First-principles data

tetragonal Cu₂HgSiS₄ [I-4], temperature: 600, bands: hse06, doping: 21 | Boltzmann transport at a constant relaxation time (r2SCAN's bands fitted to HSE06's, with spin-orbit coupling) | peak thermoelectric power factor (PF) for holes at 600 K with a constant relaxation time of 10 fs 65.9 μW/(cm K²) | p-type PF_max (best axis, 600 K, τ = 10 fs) 68.5 μW/(cm K²) | p-type PF_best/PF_worst at 600 K and the optimal doping for the best axis 1.1
CaCdO2 [Fd-3m], temperature: 600, bands: hse06, doping: 21 | Boltzmann transport at a constant relaxation time (r2SCAN's bands fitted to HSE06's, with spin-orbit coupling) | peak thermoelectric power factor (PF) for holes at 600 K with a constant relaxation time of 10 fs 93.6 μW/(cm K²) | p-type PF_max (best axis, 600 K, τ = 10 fs) 93.6 μW/(cm K²) | p-type PF_best/PF_worst at 600 K and the optimal doping for the best axis 1.0